DFT results

TiN(001) on a La2O3(0001) substrate by r2SCAN+rVV10 with HSE06 band edges → Ec − EF at the interface 1.53 eV